* Ba2CuGeSi2 in Fmmm: DFT (r2SCAN) formation energy -0.53 eV/atom
* tetragonal LaCdAsO in #129: strained cells' stresses (r2SCAN) longitudinal modulus, as AMSET was given it 119 GPa
* orthorhombic Sc₂TiN₃ in #71, spin-orbit: if heavy: isotropic Eliashberg theory in r2SCAN superconducting temperature by isotropic Eliashberg theory 0.7 K
* MgSc2Te4 in Fd-3m: DFT (r2SCAN) formation energy -1.33 eV/atom